Calculated properties

IrSnZnMgSbO₈ (P2₁2₁2₁) by hybrid DFT (HSE06) => net spin moment 0.00 μ_B/atom
HgCu₂Cs₂SeS₂ (Cmcm) by r2SCAN+rVV10 => net spin moment 0.00 μ_B/atom
AlVO4 (P3121) by r2SCAN+U => elastic shear modulus 17 GPa, E-modulus 36 GPa
Fe2Ag3B (P-3m1), (0001) surface by DFT (r2SCAN) => surface energy γ 0.94 J m-2
AlMn₂O₆ (Pbcn) by DFT (r2SCAN) => elastic shear modulus 135 GPa, E-modulus 338 GPa
Ga₂Ru₅Hf₂(112̄0) (P3m1) by DFT (r2SCAN) => non-dissociative N₂ adsorption energy with the r2SCAN functional -1.02 eV
SnCu₂K₂O₄ (C2/c) by DFT (r2SCAN) => crystallographic density Dx 3.63 g/cm3, crystal binding energy relative to isolated atoms 3.96 eV per atom
BeZnMg₂Te₄ (I4̄) by HSE06 with spin-orbit coupling where it matters, at 300 K => valence-band DOS effective mass md* from HSE06 0.99 m_e